Calculated properties

r²SCAN+rVV10 run on TbPuPBr2 (P3m1, No. 156) finished: sizes of spin moments without 4f moments (with spin-orbit coupling, Pu) = 4.71 μB, net spin moment without 4f moments (with spin-orbit coupling) = 5.37 μB per formula unit
r2SCAN meta-GGA run on intermetallic ErMnSn2 (Pbam, No. 55) finished: sizes of spin moments without 4f moments (with spin-orbit coupling, Mn) = 3.87 μB, net spin moment without 4f moments (with spin-orbit coupling) = 3.67 μB per formula unit
r2SCAN meta-GGA run on Sm5Ir2O12 (samarium iridium oxide) (C2/m, No. 12) finished: sizes of spin moments without 4f moments (with spin-orbit coupling, Ir) = 0.48 μB
r2SCAN meta-GGA run on PmBi2PuO8 (promethium bismuth plutonium oxide) (C2/m, No. 12) finished: sizes of spin moments without 4f moments (with spin-orbit coupling, Pu) = 0.94 μB
r²SCAN+U run on Nd2Cu(SO4)2(TeO3)2 (P-1, No. 2) finished: sizes of spin moments without 4f moments (with spin-orbit coupling, Cu) = 0.75 μB
r²SCAN+rVV10 run on Rb3Pm3PaS8 (R-3m) finished: sizes of spin moments without 4f moments (with spin-orbit coupling, Pa) = 0.87 μB, net spin moment without 4f moments (with spin-orbit coupling) = 0.95 μB per formula unit
r2SCAN meta-GGA run on double perovskite Ba2TbOsO6 finished: sizes of spin moments without 4f moments (with spin-orbit coupling, Os) = 1.30 μB
r2SCAN meta-GGA run on Rb2PrPuO6 (rubidium praseodymium plutonium oxide) (Fm-3m, No. 225) finished: sizes of spin moments without 4f moments (with spin-orbit coupling, Pu) = 1.12 μB
r²SCAN+rVV10 run on Cs2Pm2US6 (C2/m) finished: sizes of spin moments without 4f moments (with spin-orbit coupling, U) = 1.80 μB
r²SCAN+rVV10 run on K2Ho2PaS6 (C2/m) finished: sizes of spin moments without 4f moments (with spin-orbit coupling, Pa) = 0.87 μB, net spin moment without 4f moments (with spin-orbit coupling) = 0.95 μB per formula unit
r²SCAN+rVV10 run on Rb4Dy3NpS8 (rubidium dysprosium neptunium sulfide) (R-3m, No. 166) finished: sizes of spin moments without 4f moments (with spin-orbit coupling, Np) = 3.49 μB, net spin moment without 4f moments (with spin-orbit coupling) = 3.85 μB per formula unit
r2SCAN meta-GGA run on Tb3OsO7 (terbium osmium oxide) (Cmcm, No. 63) finished: sizes of spin moments without 4f moments (with spin-orbit coupling, Os) = 1.26 μB
r2SCAN meta-GGA run on Ra2SmReO6 (Fm-3m) finished: sizes of spin moments without 4f moments (with spin-orbit coupling, Re) = 0.85 μB
r2SCAN meta-GGA run on Na2DyPuO6 (sodium dysprosium plutonium oxide) (R3, No. 146) finished: sizes of spin moments without 4f moments (with spin-orbit coupling, Pu) = 1.09 μB
r2SCAN meta-GGA run on PrCm5N6 (C2/m, No. 12) finished: sizes of spin moments without 4f moments (with spin-orbit coupling, Cm) = 6.23 μB, sizes of spin moments without 4f moments (with spin-orbit coupling, N) = 0.16 μB, net spin moment without 4f moments (with spin-orbit coupling) = 33.95 μB per formula unit
r²SCAN+rVV10 run on K3SmU2S6 (potassium samarium uranium sulfide) (C2/m, No. 12) finished: sizes of spin moments without 4f moments (with spin-orbit coupling, U) = 2.38 μB, net spin moment without 4f moments (with spin-orbit coupling) = 5.75 μB per formula unit
r2SCAN meta-GGA run on ErPa4O10 (erbium protactinium oxide) (I4/m, No. 87) finished: sizes of spin moments without 4f moments (with spin-orbit coupling, Pa) = 0.42 μB, net spin moment without 4f moments (with spin-orbit coupling) = 2.18 μB per formula unit
r2SCAN meta-GGA run on Na4PrPu3S8 (sodium praseodymium plutonium sulfide) (R-3m, No. 166) finished: sizes of spin moments without 4f moments (with spin-orbit coupling, Pu) = 4.57 μB, net spin moment without 4f moments (with spin-orbit coupling) = 14.54 μB per formula unit
r2SCAN meta-GGA run on intermetallic ErNi4Au (F-43m, No. 216) finished: sizes of spin moments without 4f moments (with spin-orbit coupling, Ni) = 0.34 μB, net spin moment without 4f moments (with spin-orbit coupling) = 1.11 μB per formula unit
r²SCAN+rVV10 run on Rb2Pr2PaSe6 (C2/m) finished: sizes of spin moments without 4f moments (with spin-orbit coupling, Pa) = 0.93 μB, net spin moment without 4f moments (with spin-orbit coupling) = 0.95 μB per formula unit
r²SCAN+rVV10 run on Cs2Pm2PaSe6 (cesium promethium protactinium selenide) (C2/m, No. 12) finished: sizes of spin moments without 4f moments (with spin-orbit coupling, Pa) = 0.93 μB, net spin moment without 4f moments (with spin-orbit coupling) = 0.95 μB per formula unit
r²SCAN+rVV10 run on Rb4Sm3NpS8 (rubidium samarium neptunium sulfide) (R-3m, No. 166) finished: sizes of spin moments without 4f moments (with spin-orbit coupling, Np) = 3.53 μB, net spin moment without 4f moments (with spin-orbit coupling) = 3.87 μB per formula unit
r²SCAN+rVV10 run on Dy6FeSb2 (dysprosium iron antimonide) (P-62m, No. 189) finished: sizes of spin moments without 4f moments (with spin-orbit coupling, Dy) = 0.17 μB, sizes of spin moments without 4f moments (with spin-orbit coupling, Fe) = 2.60 μB, net spin moment without 4f moments (with spin-orbit coupling) = 0.12 μB per formula unit
r²SCAN+rVV10 run on PmPuBr5 (P21/m) finished: sizes of spin moments without 4f moments (with spin-orbit coupling, Pu) = 5.08 μB, net spin moment without 4f moments (with spin-orbit coupling) = 5.84 μB per formula unit